Q: What does LAK on r2SCAN geometries give for an O atom (bonded to 1 In and 2 Ga; 2.98 Å from the defect) at an O vacancy holding one H (charge +1; as H on metal; the missing O was bonded to 1 In and 2 Ga; nearest metals Ga at 1.6 Å, In at 2.3 Å, Ga at 2.7 Å, Ga at 2.9 Å and Ga at 3.2 Å) in non-crystalline In-Ga oxide of metal composition In:Ga = 1:5 (remark: such values missed their lab check; a learned potential made the glass; includes a lasting rearrangement of the glass)?
A: The electric quadrupole coupling constant C_Q of the O-17 nucleus is 6.10 MHz.

Q: What does LAK on r2SCAN geometries give for an O atom (bonded to 1 In and 2 Ga; 2.83 Å from the defect) at an O vacancy holding one H (charge -1; as H on metal; the missing O was bonded to 2 In and 2 Ga; nearest metals In at 1.8 Å, Ga at 2.0 Å, In at 2.1 Å, Ga at 2.5 Å and Ga at 3.7 Å) in non-crystalline In-Ga oxide of metal composition In:Ga = 1:2 (remark: such values missed their lab check; a learned potential made the glass; metals trap two of the electrons, and in HSE06 such forms are almost never as stable as charge +1)?
A: The electric quadrupole coupling constant C_Q of the O-17 nucleus is 4.53 MHz.

Task: estimate the r2SCAN result for an O atom (bonded to 1 In and 2 Ga; 2.49 Å from the defect) at interstitial H (charge -1; as H on metal; nearest metals In at 1.8 Å, Ga at 2.5 Å, Ga at 2.8 Å, Ga at 2.9 Å and Ga at 3.0 Å) in amorphous In-Ga oxide (In:Ga = 2:1) (remark: such values missed their lab check; a learned potential made the glass; usually not the lowest form at this charge; includes a lasting rearrangement of the glass; the sign means little, as η is near 1).
Answer: electric quadrupole coupling constant C_Q of the O-17 nucleus 4.72 MHz and EFG tensor asymmetry 0.94

Task: estimate the HSE06 on r2SCAN geometries result for an O atom (bonded to 2 Ga and 1 Zn; 2.88 Å from the defect) at an O vacancy holding one H (charge +1; as H on metal; the missing O was bonded to 1 Ga and 3 Zn; nearest metals Ga at 1.9 Å, Zn at 2.1 Å, Zn at 2.7 Å, Ga at 2.8 Å and Zn at 3.1 Å) in non-crystalline Ga-Zn oxide of metal composition Ga:Zn = 1:1 (remark: such values missed their lab check; a learned potential made the glass).
Answer: electric quadrupole coupling constant C_Q of the O-17 nucleus 5.92 MHz

Q: What does r2SCAN give for an O atom (bonded to 3 In; 2.50 Å from the defect) at an O vacancy holding one H (charge -1; as H on metal; the missing O was bonded to 3 In and 1 Ga; nearest metals Ga at 1.7 Å, In at 2.0 Å, In at 2.4 Å, In at 2.7 Å and In at 2.9 Å) in non-crystalline In-Ga oxide of metal composition In:Ga = 1:1 (remark: such values missed their lab check; a learned potential made the glass; the structure isn't a minimum in HSE06; it may ionize in a larger cell; metals trap two of the electrons, and in HSE06 such forms are almost never as stable as charge +1)?
A: The electric quadrupole coupling constant C_Q of the O-17 nucleus is 5.42 MHz and the EFG tensor asymmetry is 0.41.

Q: What does HSE06 on r2SCAN geometries give for an O atom (bonded to 3 In and 1 Ga; 3.46 Å from the defect) at interstitial H (charge -1; as H on metal; nearest metals In at 1.8 Å, In at 1.9 Å, In at 2.7 Å, In at 3.0 Å and Zn at 3.2 Å) in amorphous In-Ga-Zn oxide (In:Ga:Zn = 3:2:1) (remark: such values missed their lab check; a learned potential made the glass; usually not the lowest form at this charge)?
A: The electric quadrupole coupling constant C_Q of the O-17 nucleus is 2.43 MHz.

Task: estimate the HSE06 on r2SCAN geometries result for an O atom (neighbours Ga at 1.84 Å (which has 4 O), Ga at 1.95 Å (5 O), Ga at 2.06 Å (5 O); 3.13 Å from the defect) at an O vacancy (charge 0; the missing O was bonded to 1 In, 1 Ga and 1 Zn; nearest metals Ga at 1.5 Å, In at 1.6 Å, Zn at 2.2 Å, Ga at 3.3 Å and Ga at 3.6 Å) in non-crystalline In–Ga–Zn oxide with [In]:[Ga]:[Zn] = 1:4:1 (remark: such values missed their lab check; a learned potential made the glass).
Answer: electric quadrupole coupling constant C_Q of the O-17 nucleus 4.54 MHz and EFG tensor asymmetry 0.32

Task: estimate the r2SCAN result for an O atom (bonded to 3 Ga; 3.55 Å from the defect) at an O vacancy holding one H (charge -1; as H on metal; the missing O was bonded to 1 In, 1 Ga and 1 Zn; nearest metals In at 1.8 Å, Zn at 2.1 Å, Ga at 2.3 Å, In at 3.2 Å and In at 3.3 Å) in amorphous In-Ga-Zn oxide (In:Ga:Zn = 2:3:1) (remark: such values missed their lab check; a learned potential made the glass; it may ionize in a larger cell; metals trap two of the electrons, and in HSE06 such forms are almost never as stable as charge +1; includes a lasting rearrangement of the glass).
Answer: electric quadrupole coupling constant C_Q of the O-17 nucleus 5.80 MHz and EFG tensor asymmetry 0.20